{"compound": "As-substituted γ-InSe (R3m, 3.12% As on the Se site, 5.3×10²⁰ cm⁻³)", "system": "bulk layered crystal, periodic array of neutral dopants, site beside 3 In (in its layer's lower half, along z), at the undoped r2SCAN+rVV10 lattice, site symmetry 3m, no spin-orbit coupling", "method": "r²SCAN on r²SCAN+rVV10 geometries", "remark": "not checked against measurements; another form is close in energy, and other methods may prefer it", "M_rms·V_cell for dopant scattering of holes (q = 0.52 Å⁻¹, states 0.36 eV from Ev) [eV Å³]": 220}
{"compound": "Mo", "space_group": "Im-3m", "system": "N-S pair (interstitial N and S on Mo's site), 108-site supercell", "method": "DFT (r2SCAN)", "remark": "not checked against measurements; the interaction reaches far, so further shells and periodic images may matter", "E_bind for the most energetically favourable geometry found (positive if bound) [eV]": 1.082}